Computed values

At the GAM level, Ca$_3$Nb$_2$TiO$_9$ (P$\bar{3}$m1, no. 164) shows a calculated electronic band gap of 0.00 eV.
According to r2SCAN+rVV10, Co$_2$HfSi$_2$ (I4/mmm, no. 139) (uniaxial [110] strain of +1%) has an electronic density of states near the Fermi level (within about 0.2 eV) of 0.460 states/eV per atom.